DFT results

Compound, Symmetry, Case, Functional, Remark, Result, experimental value
GaAl2As3, #71, -, DFT-r2SCAN, -, lowest optical phonon at the zone centre (negative if imaginary) 68.46 cm⁻¹, -
Al2Ga2TiO8, #12, -, DFT-PBEsol, -, formation energy -2.63 eV per atom, -
Hf3TiN4, #65, -, r²SCAN+rVV10, -, density of states within about 0.2 eV of the Fermi level 0.359 states/eV per atom, -
Ge5SSe3Te, #107, -, DFT-r2SCAN, -, mean electron effective mass 0.21 electron masses, -
K3TaSe3S, #8, -, DFT-r2SCAN, -, hole mass (harmonic mean over directions) 1.445 m_e, -
Ru2CuAl3, #123, -, PET-OMat-S (machine-learned potential), -, bulk modulus 161 GPa, -
AgTlSnCl3F3, #1, -, LAK, doubtful: it includes the strain energy of another functional's geometry, energy of mixing from AgTlSnF6 and AgTlSnCl6 in the P312 structure -25.01 meV/atom, -
hcp Fe, P63/mmc, +0.75% shear strain between [0001] and [1-100], LDA (VWN), -, density of states within about 0.2 eV of the Fermi level 1.191 states/eV per atom; mean Fermi velocity 3.784 10⁵ m/s, -
Cs3RbAu2HCl, #6, -, DFT-PBEsol, doubtful, mean electron effective mass 0.56 electron masses, -
Rh2O3(II)-type In2O3, -, (010)-plane biaxial strain: -1.5%, DFT-r2SCAN, -, lowest optical phonon at the zone centre (negative if imaginary) 97.48 cm⁻¹, -
BaPt2As, I-42d, -, PET-OMat-S (machine-learned potential), -, volume 28.6 Å³ per atom, -
GaAl2P3, #119, uniaxial strain ∥ [001]: -1.2%, SOGGA11-X, "doubtful: the pseudopotential, basis or grid may have caused an error", calculated smallest direct gap 4.211 eV, -
CaAu2Si2, #139, at the lattice parameters of CaAu2Ge2, DFT-r2SCAN, -, density of states within about 0.2 eV of the Fermi level 0.282 states/eV per atom, -
Nb2Pt, #140, -, r²SCAN+SOC, -, density of states within about 0.2 eV of the Fermi level 0.837 states/eV per atom, -
α-VIr, -, uniaxial strain ∥ [100]: -1%, WC, "doubtful: the average over energy may be far from the value at the Fermi level itself, and can even change the other way", density of states within about 0.2 eV of the Fermi level 0.636 states/eV per atom, -
HfTa2VC3, #160, -, BEEF-vdW, -, volume 12.2 Å³ per atom, -
Cd3HgZn2Te5Se, #8, -, PBEsol+D3(BJ), doubtful: it includes the strain energy of another functional's geometry, formation energy -0.25 eV per atom, -
Ta3Al5, Fmm2, -, OFR2, -, density of states within about 0.2 eV of the Fermi level 0.606 states/eV per atom, -
Ti3Sn, Pm-3m, -0.5% uniaxial strain along [111], DFT-PBEsol, -, "density of states within about 0.2 eV of the Fermi level 1.455 states/eV per atom; energy relative to the unstrained cell 0.299 meV/atom; uniaxial stress, positive in tension -1.120 GPa", -
Ti2S3Te, #156, -, rVV10, -, volume 21.6 Å³ per atom, -
TaNbCo6, Fm-3m, "+3% biaxial strain in the (110) plane, other dimensions held", DFT-r2SCAN, -, "density of states within about 0.2 eV of the Fermi level 0.785 states/eV per atom; energy relative to the unstrained cell 38.79 meV/atom; mean in-plane stress, positive in tension 16.42 GPa", -
LiHSe, #160, -, r²SCANh, -, calculated band gap 3.20 eV, -
Zr4Si3GeTe2Se2, #42, -, DFT-PBEsol, -, formation energy -1.01 eV per atom, -
Ru7Rh, #35, -, GFN1-xTB (tight binding), -, volume 14.1 Å³ per atom, -
InCuAsO4, #82, at the lattice parameters of AgCuAsO4, PBEsol+U, -, density of states within about 0.2 eV of the Fermi level 0.239 states/eV per atom, -
Ta4Mo3, P6/mmm, on the lattice of Ta4Cr3, rVV10, -, density of states within about 0.2 eV of the Fermi level 0.918 states/eV per atom, -
wurtzite ZnS, P63mc, -3% uniaxial strain along [1-100], mBJ, -, calculated band gap 3.71 eV, "unstrained ZnS (2H, P63mc): band gap = 3.91 eV (2 K, gap at Gamma)"
BAl2N3, Cc, -2% biaxial strain in the (100) plane, PET-MAD-S 1.6 (machine-learned potential), -, "energy relative to the unstrained cell 13.54 meV/atom; mean in-plane stress, positive in tension -13.02 GPa", -
CuAl5, #12, -, PET-OMAD-S (machine-learned potential), -, bulk modulus 93 GPa, -
otavite (CdCO3), -, at 1.5 GPa, M08-HX, -, calculated smallest direct gap 8.882 eV, -
NiSnGe, F-43m, -, AM05, doubtful, density of states within about 0.4 eV of the Fermi level 0.358 states/eV per atom, -
V2SiMoC4, #156, -, SCAN, -, density of states within about 0.2 eV of the Fermi level 0.465 states/eV per atom, -